According to rev-vdW-DF2, the reaction CHCHC(O)CHC* + O* → CCHC(O)CHC* + OH* on Ru(0001) has a C-H distance in the transition state (breaking bond) of 1.50 Å, a H-O distance in the transition state (forming bond) of 1.28 Å, a magnitude of the transition state's imaginary frequency (rigid slab) of 1634 cm-1, a net Bader charge on the adsorbate in the transition state of -1.95 e and a zero-point correction to the forward barrier of -0.14 eV.